Calculated properties

normal As–As bond plus one extra F atom near the interface of Al2O3 with As-terminated GaAs(001), 1.0 Å below the upper Al2O3/As-terminated GaAs(001) interface (interface 1), in the GaAs by HSE06 (remark: one site in one model; one charge is only metastable; the passivant doesn't stay bonded at the defect; the defect moves or rebonds away from this site; this method missed its lab check) → E_t − E_v (+1/0), GaAs -0.53 eV